DFT results

Within ωB97M-V//ωB97X-D3(BJ), gaseous NiCl2(OH2) (name: aquadichloronickel) is found to have a Ni 3d share of the extra electron's orbital in the fragmented anion of 88 %, a Cl 3p share of the extra electron's orbital in the fragmented anion of 11 % and a root-mean-square radius of the extra electron's orbital in the fragmented anion of 1.1 Å.